a freestanding (111)-oriented Hf0.5Zr0.5O2 thin film 5 cation layers thick, cut from the ferroelectric orthorhombic Pca2_1 phase (polar axis along c, alternating Hf and Zr planes, 6 H2O adsorbed per 45 Å² surface cell on each side) was studied in one-shot HSE06 on r2SCAN+rVV10 orbitals and geometries (remark: not checked against measurements; some molecules are loosely bound and turn easily; sensitive to the arrangement of H; the k-mesh can miss a band edge), where its IE (positive polar face) equals 5.19 eV, its ionization energy of the negative polar surface equals 7.95 eV, its E_vac − E_CBM at the positive polar face equals 0.81 eV, its χ (P⁻ surface) equals 3.56 eV and its theoretical band gap Eg (counting any surface states) equals 4.38 eV. F on As's site in zinc-blende GaAs (space group F-43m) (charge +1, spin 1/2, about Cs symmetry, nucleus: Ga with 4 As at 2.45 to 2.47 Å, 4.06 Å from the atom with the most spin) was studied in r2SCAN on HSE06 geometries (remark: this charge is never the stable one; the isotropic part lacks core polarization; in a test radical the isotropic part was over 25% off the all-electron value), where its Fermi contact term for ⁶⁹Ga equals 103 MHz and its Ga-69 dipolar hyperfine constant A_dip (A∥ = A_iso + 2A_dip) equals 5.34 MHz. Within ωB97M-V//ωB97X-D3(BJ), the gas-phase dissociative ionization e⁻ + Cu(acac)(CNMe) → Cu(acac)⁺ + CNMe + 2 e⁻ (CNMe: methyl isocyanide, acac: acetylacetonato) (remark: not checked against measurements; the double hybrid and the other functionals disagree) is found to have an Eth (thermochemical, 0 K) of 9.40 eV. H2O adsorbed on GaN(10-10) with one OH on each top Ga and one H on each top N (adsorbed as the whole molecule, 1.01 per square nanometre) was studied in rev-vdW-DF2//r2SCAN+rVV10 (remark: not checked against measurements), where its E_ads (negative for stable adsorption) equals -0.61 eV. In at the Cu(111)/Ru(0001) coincidence interface (solute coverage 1 atom per 0.72 nm², 13:12 coincidence cell, 16.1° rotation, Ru strained -2.7% and -2.7%) was studied in RPBE (remark: the same calculation in r2SCAN missed its lab check; an idealized interface, with no sites tried inside the Ru; the conductor would break within itself first), where its change in Griffith work of interfacial separation per solute atom (Rice-Wang, negative if embrittling), solute on the ruthenium fracture surface equals -0.76 eV. Within RPBE//rev-vdW-DF2, H–P bond scission of PH* to H* + P* over the Al/Ir termination of IrAl(110) (remark: the saddle is mainly another motion than the bond's breaking) is found to have a forward activation barrier from the adsorbed reactant of 0.53 eV. Within rev-vdW-DF2, CH3C(CH)CH3* → CH3C(C)CH3* + H* on Rh(111) is found to have a stretched C-H bond length in the TS geometry (bond breaking) of 1.49 Å, an imaginary frequency of the transition state (magnitude, rigid slab) of 678 cm-1, a total net Bader charge of the adsorbed species in the TS geometry of -0.20 e and an E_ZPE(TS) − E_ZPE(IS) of -0.09 eV. Within rev-vdW-DF2//r2SCAN+rVV10, the reaction Cl* + H* → HCl(g) (recombinative desorption) at the two atoms of one dimer (Ge-Cl and Ge-H) on otherwise clean Si0.5Ge0.5(001)-(2×1) strained to the Si lattice constant (−2.0%) (cell cross-section 2.36 nm² parallel to the surface) (remark: r2SCAN+rVV10 missed its lab check on barriers; one random arrangement of the alloy; the reference surface relaxed to a lower form) is found to have an activation barrier of 1.49 eV, a barrier for the back reaction of the adsorbed products of 0.12 eV and an overall barrier height, largest energy difference between any state and a later, higher one, counting desorption of 1.52 eV. gaseous RhS (name: rhodium monosulfide) was studied in ωB97M-V//ωB97X-D3(BJ), where its Rh(4d) character of the attached electron's orbital at the anion's equilibrium geometry equals 43 %, its Rh(5s) character of the attached electron's orbital at the anion's equilibrium geometry equals 41 %, its S(3p) character of the attached electron's orbital at the anion's equilibrium geometry equals 15 % and its root-mean-square orbital radius r_rms of the excess electron (relaxed anion) equals 1.8 Å. Within r2SCAN ΔSCF, a Hf atom (bonded to 6 O at 2.07 to 2.48 Å and 1 C at 2.12 Å; bonded to the added C; 2.8 Å into the orthorhombic Hf0.5Zr0.5O2 from the electrode's outer plane that the polarization points towards) at C on O's site (1.4 Å outside the electrode's outer plane that the polarization points towards) in a stack of orthorhombic Hf0.5Zr0.5O2 capacitor with TiN(111) electrodes and an excess of 5.6 oxygen atoms per nm² (remark: atoms' shifts narrowly missed their lab check; one small model of the interface; the oxide has a head-to-head domain wall; without the defect, a final state screened by an electron from the metal, up to 1 eV under the poorly screened one; a final state screened by an electron from the metal, up to 1 eV under the poorly screened one; the frozen core made Hf's shifts 21% too large in test molecules) is found to have a Hf 4f BE shift vs. the same atom without the defect of -0.79 eV. oxygen interstitial (O_i) in a-In-Ga-Zn-O with In:Ga:Zn = 1:3:6 (at a site where it rests at charge 0 as a peroxide ion, with O bonded to Ga at 1.94 Å, Ga at 1.97 Å, Zn at 2.35 Å, and O bonded to Zn at 2.06 Å, Zn at 2.32 Å, Zn at 2.49 Å, Fermi level at the conduction band minimum, against ½O2) was studied in HSE06 (remark: a learned potential made the glass; not checked against measurements, and a related check on crystals missed; a single hole may be bound too weakly; one site in one model; a lower form of another sort isn't counted), where its formation energy in charge state -1 equals 0.21 eV. interstitial O near the interface of amorphous HfO2 on amorphous InGaZnO4 (1.4 Å into the amorphous InGaZnO4 from interface 1, bonded to 1 O at charge +2, bonded to 1 Ga + 3 Zn at charge -2) was studied in HSE06 (remark: one site in one model; the defect moves or rebonds away from this site), where its total spin magnetic moment (q = +2) equals 2 Bohr magnetons, its nearest-neighbor distance of the O atom, to O, charge state +2 equals 1.191 Å, its intrinsic atomic orbital (IAO) partial charge of O in charge state +2 equals 0.00 e and its Hirshfeld spin moment of the O atom carrying the most spin, charge state +2 equals 1.03 Bohr magnetons. Within HSE06, interstitial H in a stack of amorphous ZrO2 between Pt(111) electrodes (2.2 Å from the electrode's outer plane at interface 1, 9.9×10¹³ per cm²) (remark: one site in one model; run without spin) is found to have a defect-induced gain in Bader electrons of the electrode of 0.42 and a net Bader charge of the H atom of 0.59 e. An O atom (bonded to 3 In and 1 Ga; 3.11 Å from the defect) at an O vacancy (charge 0; the missing O was bonded to 1 In, 1 Ga and 2 Zn; nearest metals Zn at 1.6 Å, Ga at 1.8 Å, Zn at 1.8 Å, In at 2.9 Å and Zn at 3.4 Å) in In-Ga-Zn oxide (amorphous, 2:1:2 metal atomic ratio) was studied in LAK on r2SCAN geometries (remark: such values missed their lab check; a learned potential made the glass), where its ¹⁷O quadrupole coupling C_Q (eQV_zz/h) equals 2.43 MHz. Within ωB97M-V//r2SCAN+rVV10, the reaction Li* + F* + NMe3(g) → Li vacancy + LiF(NMe3)(g) at a top Li atom (originally bonded to 5 F) on LiF surface with (100) orientation (simulation cell with a 1.18 nm² cross-section parallel to the surface) (remark: not checked against measurements) is found to have an overall reaction energy, normalized per atom removed of 3.19 eV. Within optB88-vdW//r2SCAN+rVV10, the reaction [C4H12NSi]* + HfCp(NMe2)3 → NMe2* + [C4H12NSi]Hf(C5H5)(NMe2)2* (HfCp(NMe2)3 = (cyclopentadienyl)tris(dimethylamido)hafnium) at a full inhibitor layer of bis(dimethylamino)dimethylsilane (bound by SiMe2(NMe2)2 → SiC4H12N* + C2H6N*; 1.3 per nm²) on W(110) (clean surface) (cell footprint 1.48 nm²) (remark: not checked against measurements; from a constrained structure, not a true saddle) is found to have an energy of the transition state with respect to the separated reactants of 3.22 eV and a barrier height measured from the adsorbed state of 4.12 eV. Within rev-vdW-DF2, NH3/PtSi(011), Si-terminated, axes b < a < c (remark: this method missed its lab check) is found to have an adsorption energy (negative values indicate binding) of -1.19 eV. Within r2SCAN+rVV10, P42/nmc-phase HfO2 whose cation sites are 12.5% Gd and whose O sites are 3.12% vacant, the vacancies compensating the dopant (fully relaxed, single Hf28Gd4O62 SQS) (remark: not checked against measurements; the tetragonal cell is distorted, and is tetragonal only on average; 4f levels left out) is found to have a theoretical band gap Eg (counting any defect levels) of 4.79 eV. Si migration by the vacancy mechanism in HfO2 (space group Pca21) (path: the lowest for long-range travel along one line, on Hf's site, paired with a vacancy of Hf, charge -4) was studied in HSE06 (remark: a rival form or path lies close; not checked against measurements), where its migration volume (positive if pressure raises the barrier) equals -7.2 Å^3, its strain derivative of the migration barrier for biaxial strain in the (001) plane (tensile positive) equals 200 meV/% and its strain coefficient of the migration energy under uniaxial tension along [100] equals 7 meV/%. A Si atom (bonded to 3 C at 1.88 to 1.89 Å; 0.0 Å from the defect's centre; 0.8 Å into the 4H-SiC from the interface at the Si face (0001) of 4H-SiC) at a Si dangling bond (backed by three C) (charge 0; spin moment 1 μB; 0.8 Å into the 4H-SiC from the interface at the Si face (0001) of 4H-SiC) in a stack of model 2 of the polar SiO2/4H-SiC interfaces was studied in HSE06 ΔSCF (remark: atoms' shifts narrowly missed their lab check; one small model of the interface; the mean of any spin-split line; the frozen core made Si's shifts 12% too large in test molecules), where its shift in the silicon 2p core-electron binding energy from its mean inside the pristine 4H-SiC equals -0.21 eV. Within rev-vdW-DF2, the reaction C2* → 2 C* on Si-terminated tetragonal WSi2(112) (remark: not checked against measurements; the surface itself rearranges) is found to have an energy of reaction with all species adsorbed separately of 0.25 eV. Within LAK on r2SCAN geometries, an H atom (neighbours Zn at 1.75 Å (which has 3 O), Zn at 2.06 Å (4 O), In at 2.13 Å (5 O); nearest O at 2.77 and 2.78 Å) at an O vacancy holding one H (charge +1; as H on metal; the missing O was bonded to 2 In and 2 Zn; nearest metals Zn at 2.0 Å, Zn at 2.1 Å, In at 2.1 Å, In at 2.4 Å and Zn at 3.4 Å) in amorphous In-Zn mixed oxide with a molar In-to-Zn ratio of 1:2 (remark: such values missed their lab check, which had only other elements; a learned potential made the glass; the sign means little, as η is near 1) is found to have a nuclear quadrupole coupling constant C_Q of ²H of -0.029 MHz and a quadrupole asymmetry parameter η of 0.90. the gas-phase reaction P(SiMe3)Cl2 → PCl2 + SiMe3 was studied in a collision-limit estimate on CCSD(T)//PBE0-D3(BJ) (remark: not checked against measurements), where its log10 k∞ (s⁻¹), upper bound, 200 °C equals -12.0, its log10 k∞ (s⁻¹), upper bound, 300 °C equals -6.6 and its log10 k∞ (s⁻¹), upper bound, 400 °C equals -2.8. perovskite-structured LaLuO3 (orthorhombic Pnma, fully relaxed, pseudocubic setting with a ≤ b ≤ c) was studied in LDA (remark: the same calculation in PBEsol on the r2SCAN+rVV10 structure missed its lab check), where its optical dielectric constant along the a axis equals 4.52, its b-axis optical permittivity equals 4.73 and its optical-frequency dielectric constant for E ∥ c equals 4.73.